Al2NP (R-3m, rhombohedral), S-on-P substitution (SP), 1-in-7 replacement | SCAN | density of states within about 0.4 eV of the Fermi level: 0.156 states/eV per atom
Sn3GeO8 (Immm), neutral Sn vacancy (site 2 of 2), 24-atom cell, from the pure elements | GGA-PBEsol | defect formation energy: 11.98 eV